At the r2SCAN meta-GGA level, a molecule of N$_2$ occupying an interstice in an amorphous oxide of Ga and Zn in the atomic ratio 5:1 (charge 0, as an N2 molecule, with N bonded to no metal, and N bonded to Ga at 2.27 Å) (remark: a learned potential made the glass) shows a bond distance R_N–N of 1.092 angstrom, a highest harmonic wavenumber of the defect with the host atoms frozen of 2405 cm^-1 and an average Bader effective charge of the N in question of -0.03 e.
At the r2SCAN meta-GGA level, interstitial N$_2$ in a-InGaZnO with In:Ga:Zn = 3:1:1 (Q = 0, molecular N$_2$ configuration, N–metal coordination number 0 for both atoms) (remark: a learned potential made the glass) shows a bond distance R_N–N of 1.095 angstrom, a highest harmonic wavenumber of the defect with the host atoms frozen of 2381 cm^-1 and an average Bader effective charge of the N in question of -0.04 e.
According to r2SCAN meta-GGA, an interstitial N2 molecule in amorphous InGaZnO4 of low density (5.24 g/cm³) (charge 0, as an N2 molecule, with N bonded to no metal, and N bonded to no metal) (remark: a learned potential made the glass) has a bond distance R_N–N of 1.093 angstrom, a highest harmonic wavenumber of the defect with the host atoms frozen of 2414 cm^-1 and an average Bader effective charge of the N in question of -0.01 e.
According to r2SCAN meta-GGA, a molecule of N$_2$ occupying an interstice in an amorphous oxide of In and Zn in the atomic ratio 1:5 (charge 0, as an N2 molecule, with N bonded to Zn at 2.46 Å, and N bonded to Zn at 2.18 Å) (remark: a learned potential made the glass) has a bond distance R_N–N of 1.098 angstrom, a highest harmonic wavenumber of the defect with the host atoms frozen of 2333 cm^-1 and an average Bader effective charge of the N in question of -0.07 e.